Simulation summary

Task: estimate the DFT (r2SCAN) result for an O atom (bonded to 1 Ga and 2 Zn; 3.02 Å from the defect) at an O vacancy holding one H (charge +1; as H on metal; the missing O was bonded to 1 Ga and 2 Zn; nearest metals Ga at 1.9 Å, Zn at 2.0 Å, Zn at 2.3 Å, In at 3.0 Å and Ga at 3.4 Å) in a-In–Ga–Zn–O with cation ratio In:Ga:Zn = 5:1:3 (remark: not checked against measurements; a learned potential made the glass; without the cell's charged background, about 0.2 eV higher per unit of positive charge; with the core hole its sign may differ).
Answer: O 1s XPS binding energy shift (initial-state approximation) referenced to the mean of all O sites in the defect-free film 0.19 eV and O 1s binding energy shift in the initial-state approximation, relative to the same atom without the defect 0.20 eV

Q: What does DFT (r2SCAN) give for an O atom (bonded to 2 In and 1 Ga; 3.49 Å from the defect) at an O vacancy holding one H (charge +1; as H on metal; the missing O was bonded to 4 In; nearest metals In at 2.1 Å, In at 2.2 Å, In at 2.3 Å, In at 3.0 Å and Ga at 3.3 Å) in amorphous oxide of In and Ga in the atomic ratio 3:1 (remark: not checked against measurements; a learned potential made the glass; without the cell's charged background, about 0.2 eV higher per unit of positive charge; with the core hole its sign may differ)?
A: The O 1s XPS binding energy shift (initial-state approximation) referenced to the mean of all O sites in the defect-free film is -0.29 eV and the O 1s binding energy shift in the initial-state approximation, relative to the same atom without the defect is 0.09 eV.

Q: What does DFT (r2SCAN) give for an O atom (bonded to 2 Ga and 2 Zn; 2.73 Å from the defect) at an O vacancy (charge +2; the missing O was bonded to 2 Ga and 1 Zn; nearest metals Zn at 2.0 Å, Ga at 2.2 Å, Ga at 2.3 Å, Ga at 2.5 Å and Ga at 3.3 Å) in a-In–Ga–Zn–O with cation ratio In:Ga:Zn = 2:1:1 (remark: not checked against measurements; a learned potential made the glass; without the cell's charged background, about 0.2 eV higher per unit of positive charge; with the core hole its sign may differ)?
A: The O 1s XPS binding energy shift (initial-state approximation) referenced to the mean of all O sites in the defect-free film is 0.71 eV and the O 1s binding energy shift in the initial-state approximation, relative to the same atom without the defect is 0.30 eV.

Q: What does DFT (r2SCAN) give for an O atom (bonded to 1 In, 1 Ga and 2 Zn; 3.57 Å from the defect) at interstitial H (charge +1; as a hydroxyl; nearest metals Ga at 2.4 Å, In at 2.4 Å, In at 2.7 Å, Zn at 2.8 Å and Zn at 3.0 Å) in a-In–Ga–Zn–O with cation ratio In:Ga:Zn = 2:1:2 (remark: not checked against measurements; a learned potential made the glass; without the cell's charged background, about 0.2 eV higher per unit of positive charge; with the core hole its sign may differ)?
A: The O 1s XPS binding energy shift (initial-state approximation) referenced to the mean of all O sites in the defect-free film is 0.30 eV and the O 1s binding energy shift in the initial-state approximation, relative to the same atom without the defect is 0.06 eV.